DFT results

With rev-vdW-DF2, we obtain for Br2 Cu1 F12 Nb2 (P-1) a formation energy of -2.52 eV per atom. With DFT-r2SCAN, we obtain for Ba6 Ni3 O11 (Immm) a formation energy of -2.18 eV per atom. Calculations on K3 O6 V2 (I4/mmm) with r2SCAN+U yield a formation energy of -2.25 eV per atom. With r2SCAN+rVV10, we obtain for O7 Ru2 W1 (P21/c) a formation energy of -1.61 eV per atom. With r2SCAN+rVV10, we obtain for NiBSb2 (Cmmm) a formation energy of 0.11 eV per atom. Calculations on Cr1 Ru3 Si3 (Pnma) with DFT-r2SCAN yield a formation energy of -0.55 eV per atom. With DFT-r2SCAN, we obtain for N6 Ti3 W1 (R3) a formation energy of -1.17 eV per atom. With r2SCAN+U, we obtain for Al1 In1 Ni2 O5 (Cmcm) a formation energy of -1.97 eV per atom. Calculations on Cu2 Fe1 K1 O9 V2 (Cmcm) with r2SCAN+U yield a formation energy of -1.84 eV per atom. Calculations on L10 TiGa (P4/mmm) with DFT-r2SCAN yield a formation energy of -0.53 eV per atom. Calculations on Ge2 Nb1 Ti3 (P-62m) with DFT-r2SCAN yield a formation energy of -0.58 eV per atom. With DFT-r2SCAN, we obtain for Mg3W7N12 (P-31m) a formation energy of -0.84 eV per atom.